| crystal | space group | theory | cohesive energy by AFQMC per volume [eV/Å³] |
|---|---|---|---|
| NaBC | P63/mmc | derived from r2SCAN and from AFQMC on cohesion (with the RPA's size correction) | 0.5245 |
| Ca5P8 | C2/m | derived from r2SCAN and from AFQMC on cohesion (with the RPA's size correction) | 0.174 |
| CaB2C2 | I4/mcm | derived from r2SCAN and from AFQMC on cohesion (with the RPA's size correction) | 0.583 |
| SrZn2O3 | Immm | derived from r2SCAN and from AFQMC on cohesion (with the RPA's size correction) | 0.3436 |
| scheelite-type MoPbO4 | - | derived from r2SCAN and from AFQMC on cohesion (with the RPA's size correction) | 0.3578 |
| half-Heusler MgLiP | - | derived from r2SCAN and from AFQMC on cohesion (with the RPA's size correction) | 0.1762 |
| Ba2MgB2O6 | R-3m | derived from r2SCAN and from AFQMC on cohesion (with the RPA's size correction) | 0.494 |
| GaAl3N4 | Pm | derived from r2SCAN and from AFQMC on cohesion (with the RPA's size correction) | 0.5202 |
| orthorhombic MgSiN2 | - | derived from r2SCAN and from AFQMC on cohesion (with the RPA's size correction) | 0.5081 |
| Ca3BN3 | P4/mmm | derived from r2SCAN and from AFQMC on cohesion (with the RPA's size correction) | 0.3361 |
| CuPN2 | I-42d | derived from r2SCAN and from AFQMC on cohesion (with the RPA's size correction) | 0.4696 |
| Nowotny–Juza ZnLiP | - | derived from r2SCAN and from AFQMC on cohesion (with the RPA's size correction) | 0.1826 |
| NaAlP | C2/m | derived from r2SCAN and from AFQMC on cohesion (with the RPA's size correction) | 0.1529 |
| cubic perovskite TiPbO3 | - | derived from r2SCAN and from AFQMC on cohesion (with the RPA's size correction) | 0.4626 |
| Na2Pb2Ge2O7 | P-3 | derived from r2SCAN and from AFQMC on cohesion (with the RPA's size correction) | 0.2973 |
| Sr2SiS4 | P21/m | derived from r2SCAN and from AFQMC on cohesion (with the RPA's size correction) | 0.192 |
| AlGa2N3 | Imm2 | derived from r2SCAN and from AFQMC on cohesion (with the RPA's size correction) | 0.4518 |
| AlSiSe | R-3m | derived from r2SCAN and from AFQMC on cohesion (with the RPA's size correction) | 0.1768 |
| B4C | Cm | derived from r2SCAN and from AFQMC on cohesion (with the RPA's size correction) | 0.891 |
| GaMg2AgTe4 | I-42m | derived from r2SCAN and from AFQMC on cohesion (with the RPA's size correction) | 0.0929 |
| wurtzite-derived Mg2SbN3 | - | derived from r2SCAN and from AFQMC on cohesion (with the RPA's size correction) | 0.2923 |
| thortveitite (Sc2Si2O7) | C2/m | derived from r2SCAN and from AFQMC on cohesion (with the RPA's size correction) | 0.5926 |